Calculated properties

According to r2SCAN, CuCl (P3₁21) (temperature: 600, doping: 21) has a maximum n-type power factor along the best axis at 600 K (τ = 10 fs) of 11.7 μW/(cm K²), a conductivity mass for p-type doping of 10²¹ cm⁻³ at 600 K of 4.87 m_e, a hole complexity factor at 600 K and p = 10²¹ cm⁻³ of 1.4 and a maximum p-type power factor along the best axis at 600 K (τ = 10 fs) of 52.1 μW/(cm K²).
At the r2SCAN level, LiBaP (P6̄m2) shows a maximum n-type power factor along the best axis at 600 K (τ = 10 fs) of 80.0 μW/(cm K²), a maximum p-type power factor along the best axis at 600 K (τ = 10 fs) of 36.0 μW/(cm K²), a transport effective mass of electrons for n = 10²⁰ cm⁻³ at 600 K of 0.46 m_e, a transport effective mass of holes for p = 10²⁰ cm⁻³ at 600 K of 0.49 m_e and a complexity factor N_v*K* at an electron doping level of 10²⁰ cm⁻³ and T = 600 K of 2.3.